Compound & Method & Nearest-neighbor Ti distance at the step foot [Å] & Magnitude of the Hirshfeld spin moment at the step's foot [μB] \\
\hline
a single Pt adatom at an A step (with a square microfacet) of Ti(0001) & DFT-PBEsol & 2.49 & 0.00 \\